{"formula": "a-SiCN:H with 39 at.% H (modeled as Si36N22C28H54)", "case": "reaction Si-N + NH3 → Si-NH2 + H-N of one molecule with one Si-N bond, single representative site, Si-N length 1.72 Å, attacked Si coordination 3 N + 1 C, leaving N coordination 1 H + 2 Si, angles at N of 118 and 128 deg to the bond", "xc": "r²SCAN+rVV10", "remark": "this method missed its lab check on reaction energies; the glass is a bond-switching model; other bonds change too", "reaction free energy (25 °C, 1 bar of each gas) [eV]": 1.31, "reaction free energy (400 °C, 1 bar of each gas) [eV]": 1.95, "reaction free energy (900 °C, 1 bar of each gas) [eV]": 2.77}